We ran r²SCAN+SOC on a neutral Pt antisite on the Ag site (next to 4 Ag and 8 Pt) in Ag₃Pt₅ (Cmmm) (Pt-rich environment, 32 atoms per supercell) (remark: doubtful: it includes the strain energy of another functional's geometry) and found that its energy of formation is 0.10 eV.